According to SOGGA11, monoclinic Pb$_{8}$S$_{5}$Se$_{3}$ (Cm) (42% unlike-species pairs, Cm ordering) (remark: doubtful: the gap is so narrow that the bands may be crossed or inverted) has a theoretical energy band gap of 0.12 eV.
At the WC level, trigonal NaBaLaBr$_{6}$ (P3) shows a theoretical energy band gap of 3.39 eV.
According to HSE06 hybrid DFT, orthorhombic Zr$_{4}$FeN$_{2}$ (Cmcm) (ferromagnetic order) (remark: doubtful: it includes the strain energy of another functional's geometry) has a formation energy from the elements of -1.06 eV per atom.
At the MS-PBEl level, orthorhombic PtCuAl$_{2}$ (Imm2) shows a D(E) averaged from about 0.2 eV below to about 0.2 eV above E$_{F}$ of 0.352 states/eV per atom and a Fermi-surface average of v$_{F}$ of 7.422 10⁵ m/s.
According to DFT (PBEsol), orthorhombic Co$_{6}$Ga$_{5}$Al (Cmmm) has an atomic volume of 11.4 Å³ per atom.
According to r2SCAN meta-GGA, Tl₂RuCl₂Br₄ (C2/m, no. 12) ((010) biaxial strain, ε = -0.75%) has a cell parameter a of 11.87 Å, a unit-cell parameter b of 7.468 Å, a lattice constant c of 7.491 Å, a ρ$_{calc}$ of 5.758 g/cm^3, a mean nearest-neighbour (NN) spacing of 2.623 Å and a shortest Ru nearest-neighbour distance of 2.293 Å.
According to PET-OMat-S (machine-learned potential), rhombohedral Nb$_{2}$CoNiSi$_{2}$ (R-3m) has a Voigt–Reuss–Hill shear modulus of 49.63 GPa, a Young's modulus E in the Hill approximation of 134.8 GPa, an elastic stiffness constant C$_{11}$ of 219.3 GPa, an elastic stiffness constant C$_{12}$ of 120.9 GPa, an elastic stiffness constant C$_{13}$ of 134.5 GPa and an elastic stiffness constant C$_{33}$ of 210.9 GPa.
According to WC, orthorhombic molybdenum tetraboride (MoB$_{4}$) (Immm) has a D(E) averaged from about 0.2 eV below to about 0.2 eV above E$_{F}$ of 0.083 states/eV per atom.
According to PET-OMat-S (machine-learned potential), CsNaMgPb (Ama2) (+0.75% uniaxial strain along [001]) has an atomic volume of 42.3 Å³ per atom.
According to DFT (PBEsol), SrAg6Sn2 (P4/mmm) has an atomic volume of 21.3 Å³ per atom.
According to rev-vdW-DF2, rhombohedral As$_{2}$S$_{2}$Se (R-3m) (remark: without LO-TO splitting) has a top zone-centre optical mode of 318 cm-1.
According to vdW-DF-C09, rhombohedral Zn$_{3}$Hg$_{2}$STe$_{4}$ (R3m) has an atomic volume of 29.4 Å³ per atom.
At the rVV10 level, cubic USn$_{3}$ (Pm-3m) (remark: not the ground state) shows a D(E) averaged from about 0.2 eV below to about 0.2 eV above E$_{F}$ of 1.814 states/eV per atom and a Fermi-surface average of v$_{F}$ of 2.307 10⁵ m/s.
At the rMS-RPBEl level, Y3ScPt4Ag4 (Cm) (+3.6% uniaxial strain along [100]) shows a D(E) averaged from about 0.4 eV below to about 0.4 eV above E$_{F}$ of 0.459 states/eV per atom.
According to HSE06 hybrid DFT, monoclinic La$_{4}$PTe$_{2}$S (P2/m) (remark: without LO-TO splitting) has a top zone-centre optical mode of 275 cm-1.
At the MACE-MPA-0 (machine-learned potential) level, tetragonal Ba$_{2}$PtHgN (P4/mmm) shows a bulk modulus B of 45 GPa.
According to HSE06 hybrid DFT, monoclinic Sc$_{4}$AsS$_{4}$ (C2/m) has an atomic volume of 20.3 Å³ per atom.
At the DFT (PBEsol) level, tetragonal Mn$_{2}$Cu$_{3}$ (I4/mmm) (remark: not the ground state) shows a formation energy from the elements of 0.21 eV per atom.
At the DFT (PBEsol) level, TiIr2 (Cmcm) shows a formation energy from the elements of -0.58 eV per atom.
At the DFT (PBEsol) level, LaCmBr3Cl3 (P-6) shows a cell parameter a of 7.613 Å, a lattice constant c of 4.292 Å, a ρ$_{calc}$ of 5.644 g/cm^3, a mean nearest-neighbour (NN) spacing of 2.938 Å, a shortest La nearest-neighbour distance of 2.904 Å and a first-shell La bond distance (max.) of 3.097 Å.
According to r2SCAN meta-GGA, tetragonal ScZrTaO$_{6}$ (P4$_{2}$nm) has an atomic volume of 12.2 Å³ per atom.
At the MACE-MPA-0 (machine-learned potential) level, orthorhombic ytterbium(II) iodide (YbI$_{2}$) (Pnnm) shows a Voigt–Reuss–Hill shear modulus of 9.72 GPa, a Young's modulus E in the Hill approximation of 24.76 GPa, a ν$_{H}$ of 0.274, a longitudinal sound velocity v$_{l}$ (polycrystalline) of 2.336 km s⁻¹, a polycrystalline transverse sound velocity of 1.304 km s⁻¹ and an elastic Debye temperature θ$_{D}$ of 125.0 K.
At the DFT (PBEsol) level, orthorhombic PuCo$_{2}$Si$_{2}$ (Fmmm) (+2.25% [100] uniaxial strain) shows a D(E) averaged from about 0.4 eV below to about 0.4 eV above E$_{F}$ of 1.786 states/eV per atom, a maximum spin magnetic moment on a single atom of 4.642 Bohr magnetons, an E(ε) − E(0) of 5.776 meV/atom and a uniaxial stress σ (positive in tension) of 5.671 GPa.
According to v2-sregTM, orthorhombic Cd$_{3}$CaO$_{4}$ (Cmmm) has a theoretical direct band gap of 0.421 eV.
According to DFT (PBEsol), TiZnCd2In3 (C2/m) has a D(E) averaged from about 0.2 eV below to about 0.2 eV above E$_{F}$ of 0.370 states/eV per atom.
According to rSCAN, tetragonal Ba$_{2}$SnGeO$_{6}$ (P4/mmm) (-1.2% (001) biaxial strain) has an E(ε) − E(0) of 4.252 meV/atom and a half-trace of the in-plane stress tensor (compression negative) of -4.165 GPa.
At the AM05 level, orthorhombic VGa (Cmcm) shows a D(E) averaged from about 0.2 eV below to about 0.2 eV above E$_{F}$ of 0.595 states/eV per atom and a Fermi-surface average of v$_{F}$ of 2.880 10⁵ m/s.
At the HSE06+D3(BJ) level, triclinic C$_{2}$H$_{7}$N$_{3}$S$_{2}$ (P-1) shows a theoretical energy band gap of 2.55 eV.
At the optB88-vdW level, triclinic C$_{10}$H$_{8}$Cl$_{2}$CuI$_{2}$N$_{2}$ (P-1) (+0.5% [100] uniaxial strain) (remark: doubtful) shows an average electron effective mass of 2.96 mₑ.
At the HSE06 hybrid DFT level, tetragonal Fe$_{7}$Ga (I4/mmm) shows a theoretical energy band gap of 0.00 eV.
According to DFT-LDA, rhombohedral TaSiC$_{2}$ (R3m) has a D(E) averaged from about 0.2 eV below to about 0.2 eV above E$_{F}$ of 0.426 states/eV per atom and a Fermi-surface average of v$_{F}$ of 3.704 10⁵ m/s.
At the SevenNet-l3i5+D3(BJ) (machine-learned potential) level, monoclinic AuAs$_{3}$O$_{6}$ (P2/m) (remark: doubtful: it relaxed to a cell whose proportions differ from the given one's by over 8%; without LO-TO splitting) shows a top zone-centre optical mode of 654 cm-1.